According to r2SCAN, amorphous Sn66Mg25Si9 oxide (remark: a learned potential made the glass) has a static dielectric constant of 12.1. At the r2SCAN level, amorphous Hf62Sr38 oxynitride with 20% N (remark: a learned potential made the glass) shows a static dielectric constant of 16.3.